With r2SCAN+rVV10, we obtain for rhombohedral Hf1 Se6 Sn1 Zr1 [R3, #146] a heat of formation of -1.13 eV/atom.

Calculations on monoclinic Al1 As5 Ga4 In1 N1 [Cm, #8] with HSE06 (remark: doubtful: it includes the strain energy of another functional's geometry) yield a heat of formation of -0.37 eV/atom.

Calculations on tetragonal B1 Ga1 Hf1 Ti2 [P4/mmm, #123] with PET-OMat-S (machine-learned potential) yield a heat of formation of -0.39 eV/atom.

With r2SCAN+SOC, we obtain for tetragonal Ag2 Hg1 Se4 Si1 [I$\bar{4}$2m, #121] (remark: doubtful: it includes the strain energy of another functional's geometry) a heat of formation of -0.32 eV/atom.

With HSE06, we obtain for TiNb2Ga [P42/mmc] a heat of formation of -0.27 eV/atom.

Calculations on hexagonal Ag1 Rb1 Te1 [P6$_{3}$/mmc, #194] with PBEsol yield a heat of formation of -0.60 eV/atom.

With HSE06, we obtain for cubic Hf1 Mg1 Zn2 [Fm$\bar{3}$m, #225] a heat of formation of -0.11 eV/atom.

With MS2, we obtain for rhombohedral As1 Rb1 Sn1 [R3m, #160] a heat of formation of -0.39 eV/atom.

Calculations on orthorhombic C3 Ge3 Sn2 [Fmm2, #42] with HSE06 yield a heat of formation of 0.70 eV/atom.

Calculations on rhombohedral Ag2 Sr1 Zn1 [R3m, #160] with vdW-DF-cx yield a heat of formation of -0.18 eV/atom.

With HSE06, we obtain for AgInSb2 [Pmm2] (remark: doubtful: it relaxed to a cell whose proportions differ from the given one's by over 8%) a heat of formation of 0.17 eV/atom.

With WC, we obtain for cubic Ca1 Ir2 La1 [Fm$\bar{3}$m, #225] a heat of formation of -0.29 eV/atom.